Computed values

Task: estimate the harmonic transition-state theory on optB88-vdW//rev-vdW-DF2 result for Rh(cyclo-C(CHCH3)CHCHCHCH)* → Rh* + cyclo-C(CHCH3)CHCHCHCH* on Rh(211) (remark: the same calculation in rev-vdW-DF2 missed its lab check on barriers; close to its periodic image, so may depend on the cell's size).
Answer: log10(k_f/s⁻¹) at 200 °C 8.3, log10(k_f/s⁻¹) at 300 °C 9.1, log10(k_f/s⁻¹) at 400 °C 9.7 and common logarithm of the rate constant of the back reaction in s⁻¹ per site, at 300 °C and unit coverages 9.4

Task: estimate the harmonic transition-state theory on optB88-vdW//rev-vdW-DF2 result for the reaction SiHOC(CF3)(CHC(CF3)(O))* → hfac* + SiH* on Ru(0001) (hfac: hexafluoroacetylacetonate) (remark: the same calculation in rev-vdW-DF2 missed its lab check on barriers).
Answer: log10(k_f/s⁻¹) at 200 °C 9.3, log10(k_f/s⁻¹) at 300 °C 9.9, log10(k_f/s⁻¹) at 400 °C 10.3 and common logarithm of the rate constant of the back reaction in s⁻¹ per site, at 300 °C and unit coverages 9.0

Q: What does harmonic transition-state theory on rev-vdW-DF2 give for the H-transfer step from adsorbed CH3CH2CH2 to the Mo(110) surface, CH3CH2CH2* → CH3CH2CH* + H* (remark: this method missed its lab check on barriers)?
A: The log10(k_f/s⁻¹) at 200 °C is 8.3, the log10(k_f/s⁻¹) at 300 °C is 9.1, the log10(k_f/s⁻¹) at 400 °C is 9.7 and the common logarithm of the rate constant of the back reaction in s⁻¹ per site, at 300 °C and unit coverages is 4.8.

Q: What does harmonic transition-state theory on r2SCAN+rVV10//rev-vdW-DF2 give for the bond scission of adsorbed SiCl2N(CH3)2 that gives N(CH3)2* and SiCl2* on Si-terminated C54-type TiSi2(111) (remark: the same calculation in rev-vdW-DF2 missed its lab check on barriers)?
A: The log10(k_f/s⁻¹) at 200 °C is 6.2, the log10(k_f/s⁻¹) at 300 °C is 7.5, the log10(k_f/s⁻¹) at 400 °C is 8.5 and the common logarithm of the rate constant of the back reaction in s⁻¹ per site, at 300 °C and unit coverages is 10.2.

Task: estimate the harmonic transition-state theory on r2SCAN+rVV10//rev-vdW-DF2 result for SiH2I* → SiHI* + H* on the Mo/Si-terminated (110) surface of tetragonal MoSi2 (remark: the same calculation in rev-vdW-DF2 missed its lab check on barriers).
Answer: log10(k_f/s⁻¹) at 200 °C 10.9, log10(k_f/s⁻¹) at 300 °C 11.2, log10(k_f/s⁻¹) at 400 °C 11.5 and common logarithm of the rate constant of the back reaction in s⁻¹ per site, at 300 °C and unit coverages 12.2

Q: What does harmonic transition-state theory on RPBE//rev-vdW-DF2 give for the surface reaction BH2OC(CH3)(CHC(CH3)(O))_ads → acac_ads + BH2_ads on Ir(211) (acac: acetylacetonate) (remark: a bond is so stretched that an adsorbate may be little more than its pieces; the barrier may be far too high, as the path may not begin at the reactant's lowest pose; the saddle is mainly another motion than the bond's breaking; further bonds break past the saddle)?
A: The log10(k_f/s⁻¹) at 200 °C is 2.8, the log10(k_f/s⁻¹) at 300 °C is 4.5 and the log10(k_f/s⁻¹) at 400 °C is 5.6.

Task: estimate the harmonic transition-state theory on r2SCAN+rVV10//rev-vdW-DF2 result for the elementary step cyclo[CH(SiH3)CHCHCHCH]* → cyclo[CH(SiH2)CHCHCHCH]* + H* over Si-terminated RhSi(011) (MnP structure, lattice parameters b < a < c) (remark: the same calculation in rev-vdW-DF2 missed its lab check on barriers; a pose with a barely broken bond is lower; the barrier may be too low, as DFT didn't follow the whole path; it probably has a faster way to split).
Answer: log10(k_f/s⁻¹) at 200 °C 12.1, log10(k_f/s⁻¹) at 300 °C 12.3 and log10(k_f/s⁻¹) at 400 °C 12.5